First-principles data

Within r2SCAN, an In atom (bonded to 5 O; 3.94 Å from the defect) at interstitial H (charge +1; as a hydroxyl; nearest metals Ga at 2.4 Å, Zn at 2.4 Å, In at 3.1 Å, Ga at 3.3 Å and Ga at 3.3 Å) in a-InGaZnO4 at a low density of 5.24 g/cm³ (remark: not checked against measurements; a learned potential made the glass; without the cell's charged background, about 0.2 eV higher per unit of positive charge; with the core hole its sign may differ) is found to have an initial-state In 1s core-level shift (CLS) from the mean In binding energy in the defect-free film of 0.09 eV and an initial-state In 1s core-level binding energy shift relative to the same atom in the defect-free structure of 0.30 eV.